compound  system  functional  remark  result
BuSH adsorbed on α-quartz SiO2(0001) with 9.7 geminal silanols per nm²  molecular adsorption, coverage 0.70 nm⁻²  rev-vdW-DF2//r2SCAN+rVV10  the same calculation in r2SCAN+rVV10 missed its lab check  E_ads (negative for stable adsorption) -0.46 eV
Ta(NMe2)5 adsorbed on Si(100)-(2×1), with one NH2 and one H on each dimer, and every NH2 on the same side of the row  molecular adsorption, coverage 0.85 nm⁻²  rev-vdW-DF2//r2SCAN+rVV10  not checked against measurements  E_ads (negative for stable adsorption) -0.62 eV
SiBr4 on amorphous HfO2 with 6.7 OH/nm²  molecular adsorption, coverage 0.84 nm⁻²  r2SCAN+rVV10  not checked against measurements; one small patch, and a learned potential made the glass; at best metastable, as a reacted form is lower in r2SCAN+rVV10  E_ads (negative for stable adsorption) -1.60 eV
H2 adsorbed on Mo(111)  -  r2SCAN+rVV10//rev-vdW-DF2  the same calculation in rev-vdW-DF2 missed its lab check  adsorption energy (negative values indicate binding) -0.30 eV
AlHF2 adsorbed on Ru(0001)  -  optB88-vdW//rev-vdW-DF2  the same calculation in rev-vdW-DF2 missed its lab check  adsorption energy (negative values indicate binding) -2.35 eV; E_form (ref. Al(s), HF(g), H2(g)) -4.85 eV
AlCl3 adsorbed on amorphous Si3N4 with 4.3 NH2 and 4.3 NH per nm²  molecular adsorption, coverage 0.86 nm⁻²  HSE06-D3//r2SCAN+rVV10  not checked against measurements; one small patch, and a learned potential made the glass; counts from the monomer, though the vapour can be largely dimers; the surface is metastable, as it has a lower form  E_ads (negative for stable adsorption) -2.73 eV